{"compound": "Mn2Fe7Si3(10-10) slab", "space_group": "#164", "method": "r2SCAN", "surface energy [J/m²]": 2.25}